DFT results

bare cubic TaN(100), distorted versus amorphous SiO2 with 4.1 OH per nm², initial uptake of bis(2,4-dimethylpentadienyl)ruthenium with no inhibitor, precursor at 10 Pa / transition-state theory on r2SCAN+rVV10 (no better than guessing on published processes) (remark: this method missed its lab check on sticking probabilities; first steps on ideal surfaces, not a film's selectivity; one patch of a glass that a learned potential made; the slab has a lower form; this approach missed its lab check on selectivity; uptake on SiO2 is rough; uptake on TaN(100) may be too high) / orders of magnitude in uptake-rate ratio, TaN(100) over SiO2, at 150 °C: 9.6 / orders of magnitude in uptake-rate ratio, TaN(100) over SiO2, at 250 °C: 7.8 / orders of magnitude in uptake-rate ratio, TaN(100) over SiO2, at 350 °C: 7.3